Calculated properties

WSeTe (P3̄m1, no. 164) by PET-OMat-S+D3(BJ) (machine-learned potential) → ΔEf -0.3 eV atom⁻¹
Ba2TaSnO6 (Fm-3m) by MACE-MPA-0 (machine-learned potential) → Debye temperature derived from elastic moduli 388.0 K
ordered InTe₀.₅Se₀.₂₅S₀.₂₅ (P3m1, no. 156), P_S, 1 in 4 by PBE+D3(BJ) (remark: doubtful: the moment doesn't fit the electron count, so bands are partly filled on this k-mesh) → cell spin magnetic moment 0.555 μB, largest on-site spin moment 0.075 μB
PbGe (F4̄3m, no. 216), (1 1 0) facet, 4.5 Å film by PBE → theoretical bandgap energy 0.3 eV
ordered Sn₀.₅Ge₀.₅Bi₂Te₄ (C2/m, no. 12) by PW91 → hole conductivity effective mass (directional harmonic mean) 0.084 m_e
Nb, (110) thin film, about 9 Å thick, with Ta for the outermost Nb by PBE → WF 4.7 eV
ordered Sc₀.₅In₀.₅N (C2/m, no. 12), V_Sc (q = 0) (site 2 of 2), 24-atom cell by PBEsol (remark: doubtful) → cell spin magnetic moment 0.257 μB, largest on-site spin moment 0.031 μB
ordered Hf₀.₂₅Zr₀.₇₅S₃, two-dimensional structure by vdW-DF2 → electron affinity 5.1 eV